DFT results

Fd-3m Ge(110) on P21/c SrNb2O6(010) by r²SCAN+rVV10 → work of interfacial separation 0.869 J/m², shortest nearest-neighbour distance across the interface 1.92 Å, interfacial dipole energy 1.13 eV
trigonal Sm2O2S (0001) with a cubic ScPt (110) overlayer, fit 2 by r²SCAN+rVV10 (remark: this method failed a lab check: work of separation) → work of interfacial separation 1.73 J/m²
rhombohedral Bi2GeTe4 (0001) with a pyrochlore Bi2Ir2O7 (111) overlayer by r²SCAN+rVV10 (remark: this method failed a lab check: work of separation) → work of interfacial separation 0.724 J/m²
hexagonal TaB2 (10-11) with a hexagonal Nb3Se4 (10-10) overlayer by r²SCAN+rVV10 → work of interfacial separation 1.61 J/m², shortest nearest-neighbour distance across the interface 2.37 Å, contact potential difference Φ(film) − Φ(substrate) -0.858 eV
rhombohedral NaScO2 (10-14) with a fcc Ag (110) overlayer, fit 2 by r²SCAN+rVV10 (remark: this method failed a lab check: work of separation) → work of interfacial separation 0.680 J/m²
InSe (0001) (P-6m2) with a cubic Co2MnSi (111) overlayer by r²SCAN+rVV10 (remark: this method failed a lab check: work of separation) → work of interfacial separation 1.82 J/m²
Fm-3m LiF(100) on I-42m Cu2CdGeSe4(001) by r²SCAN+rVV10 → work of interfacial separation 0.285 J/m², shortest nearest-neighbour distance across the interface 2.44 Å, interfacial dipole energy -0.628 eV
R-3c InBO3(10-11) on Pnna SnWO4(010) by r²SCAN+rVV10 → work of interfacial separation 0.687 J/m², shortest nearest-neighbour distance across the interface 2.10 Å, interfacial dipole energy 0.346 eV